## L10 PtZn in P4/mmm, #123, cell and coordinates from the r²SCAN meta-GGA
PBEsol + Boltzmann transport with a constant relaxation time results
remark: the same calculation in r2SCAN missed its lab check on Hall coefficients for a constant mean free path
ordinary Hall effect (OHE) coefficient in a weak a-axis magnetic field at 295 K (negative for electrons): -0.158 ×10⁻¹⁰ m³/C
ordinary part of the weak-field Hall coefficient at 295 K for H//c (R$_H$ < 0 if electron-like): 1.66 ×10⁻¹⁰ m³/C
ordinary R$_H$ at 295 K (low-field limit, directional average, negative if electron-like): 0.448 ×10⁻¹⁰ m³/C

## freestanding HfO$_2$ membrane with (101) faces and 6 cation layers, derived from the tetragonal P42/nmc polymorph, Miller indices referred to a 3.6 × 3.6 × 5.2 Å cell, clean surface
PBEsol on r²SCAN+rVV10 geometries results
remark: not checked against measurements
γ$_{surf}$ (mean of both faces): 1.2 J m-2
total energy relative to the bulk m-phase (P21/c): 423.6 meV per cation
E(parent bulk) − E(monoclinic P21/c bulk): 134.8 meV per cation
magnitude of the vacuum-level offset between the two faces: 0.00 eV

## reaction Mo(EtCp)2* → Mo(cyclo[C(CHCH3)CHCHCHCH])(EtCp)* + H* on Mo(110)
rev-vdW-DF2 results
remark: this method missed its lab check
activation energy from the adsorbed reactant: 0.54 eV

## dehydrated amorphous SiO$_2$ surface exposing strained silicon atoms and bearing 1.4 free OH groups per square nanometer, O atom (bonded to C and Hf, and to Si of the surface) of intact adsorbed Hf(MeCp)2Me(OMe), surface concentration Γ = 0.69 nm⁻²
PBEsol ΔSCF on r²SCAN+rVV10 geometries results
remark: its lab check passed, but had no case like this; one small patch, and a learned potential made the glass; the surface is metastable, as it has a lower form
O 1s XPS peak position on a binding-energy scale zeroed at the adsorbate-free surface's vacuum level and calibrated with one measured line: 538.44 eV
O 1s CLS relative to the substrate component: 0.27 eV

## one added water molecule (whole or as two hydroxyls) in amorphous InGaZnO4 of low density (4.75 g/cm³), at a site beside a void where it rests at charge 0 as two hydroxyls, with O bonded to In at 2.08 Å, In at 2.10 Å, and O bonded to In at 2.03 Å, Fermi level at the conduction band minimum, against water vapour
DFT-r2SCAN results
remark: a learned potential made the glass; not checked against measurements, and a related check on crystals missed; without dispersion; one site in one model
formation energy in charge state 0: -1.61 eV

## MnP-type PtSi(010) under a thin melt-quenched TiN layer, layer of 43 atoms per nm², mean of 2 samples, 134 Å² surface cell
r²SCAN + Boltzmann transport results
remark: this method missed its lab check on pure metals; a learned potential made the layer; so thin a layer can crystallize, which makes the result depend on the cell
surface diffuseness 1 − p (0 = fully specular): 0.793
⟨Δρ·d⟩ per surface, average over current directions, thick film: 23.09 μΩ cm nm
Δρ·d per surface, thick-film limit, I ∥ [100]: 22.90 μΩ cm nm
Δρ·d per surface, thick-film limit, I ∥ [001]: 23.28 μΩ cm nm

## GaN(0001), with OH on three in four of the top Ga atoms and H2O on the rest, after adsorbing 5.7 HF per nm², 1.05 nm² cell
r²SCAN+rVV10 results
remark: a rebuilt layer, which a real surface needn't reach; from a provisional projection; the polar slab has an unscreened field; the starting surface has a lower form
initial-state average ICOHP of the back bonds to N left unbroken, for surface Ga that gains 1 added F neighbours: -5.64 eV
⟨ICOHP⟩ of intact Ga–N backbonds, after modification, surface Ga with 1 added F: -5.74 eV

## bare TiN(100), reaction [C2H2N3]* + MoO2Cl2 → Cl* + [C2H2N3]MoO2Cl* at a full inhibitor layer of 1,2,4-triazole (bound by triazole → C2H2N3* + ½ H2; 5.6 per nm²), 1.78 nm² cell
optB88-vdW//r²SCAN+rVV10 results
remark: not checked against measurements; from a constrained structure, not a true saddle
energy of the transition state with respect to the separated reactants: 3.68 eV
activation energy from the adsorbed state: 4.67 eV

## otherwise H-passivated Si(001)-2×1 surface with non-rebonded SB steps, reaction Ge2H6(g) → Ge2H5* + H* (dissociative adsorption) at two neighbouring atoms of a step's edge (bare Si and bare Si), surface supercell of 4.73 nm²
r²SCAN+rVV10 results
remark: this method missed its lab check on barriers; a barrierless path may exist; a spin crossing wasn't calculated
activation barrier relative to the adsorbed state: 0.08 eV
E$_{TS}$ − E(separated reactants): -0.25 eV
reverse reaction barrier: 2.36 eV
E$_a$,overall (largest energy increase from any state to a later one): 0.08 eV

## reaction W(C$_6$H$_6$)(CO)$_2$(g) + e⁻ → W(C$_6$H$_6$)(CO)⁻(g) + CO⁺(g) + e⁻
PBE0-D3(BJ)//ωB97X-D3(BJ) results
remark: not checked against measurements; a ground state's spin is unsure
0 K thermochemical limit for the reaction: 15.60 eV

## the gas-phase dissociative electron attachment e⁻ + Mo(iPrCp)H → MoH + iPrCp⁻
B2GP-PLYP-D3(BJ)//ωB97X-D3(BJ) results
remark: not checked against measurements; a ground state's spin is unsure
0 K thermochemical limit for the reaction: 1.61 eV

## gas-phase reaction Sn(NEt2)4 + HF → SnF(NEt2)3 + HNEt2
ωB97M(2)//PBE0-D3(BJ) results
remark: not checked against measurements
heat of reaction at 298 K (ΔH, negative if exothermic): -75.9 kJ/mol

## free pair of neutral beryllium and xenon atoms, most stable electronic state found, E = 0 for the dissociated atoms
scalar-relativistic Hartree-Fock results
remark: not checked against measurements
energy relative to the separated atoms at R = 0.125 Å: 9851.7 eV
energy relative to the separated atoms at R = 0.15 Å: 7202.6 eV
energy relative to the separated atoms at R = 0.2 Å: 4248.7 eV
energy relative to the separated atoms at R = 0.25 Å: 2677.0 eV
energy relative to the separated atoms at R = 0.3 Å: 1774.6 eV
energy relative to the separated atoms at R = 0.35 Å: 1237.1 eV

## fluorinated α-Al2O3(0001), with 15.3 bridging F per nm², after adsorbing 1.5 HF per nm², 1.37 nm² cell
r²SCAN+rVV10 results
remark: a rebuilt layer, which a real surface needn't reach
mean Bader charge of added H bonded to 1 O: 0.65 e
mean H-O bond distance for added H coordinated to 1 O: 0.966 Å

## Ge-doped tetragonal ZrO$_2$ (P42/nmc, 12.5% cation substitution) with dopants sequentially filling adjacent cation planes perpendicular to the a axis of the polar phase, fully relaxed Zr$_{28}$Ge$_4$O$_{64}$ supercell
DFT-PBEsol results
remark: not checked against measurements
short lattice constant of the pseudocubic cell: 5.068 Å
b$_{pc}$ (a$_{pc}$ ≤ b$_{pc}$ ≤ c$_{pc}$): 5.070 Å
largest of the three pseudocubic cell lengths: 5.156 Å

## gaseous Cr(PF3)2⁺, sextet, cation of: bis(trifluorophosphine)chromium
ωB97X-D3(BJ) results
net atomic charge of chromium in the Hirshfeld scheme: 0.42 e
Hirshfeld charge on each trifluorophosphine ligand: 0.29 e
net Hirshfeld spin population at the Cr site: 4.75
Hirshfeld spin population on each trifluorophosphine ligand: 0.12